First-principles data

- NbRh (P4/mmm), In substituting for Nb, 6.25% In: r2SCAN density of states within about 0.4 eV of the Fermi energy 0.794 states/eV per atom